Simulation summary

| Crystal | Space group | Method | Formation enthalpy [eV/atom] |
|---|---|---|---|
| YCo2Ga3 | Cmcm | DFT-r2SCAN | -0.4 |
| ThSe2Br2 | P-1 | r2SCAN+rVV10 | -1.6 |
| V5Ge3B | P63/mcm | DFT-r2SCAN | -0.5 |
| ZnAlSbTe | Pmn21 | DFT-r2SCAN | -0.4 |